Calculated properties

## Mg diffusion along the Σ5 (210)[001] symmetric tilt grain boundary in fcc Cu
RPBE results
remark: the same calculation in r2SCAN missed its lab check
relative energy of substitutional Mg, referenced to the most stable Mg state there: 0.10 eV
energy difference between the substitutional Mg–vacancy pair on Cu sites and the most stable state of Mg there: 0.00 eV
energy difference between the Mg interstitial or interstitialcy and the most stable state of Mg there: 0.25 eV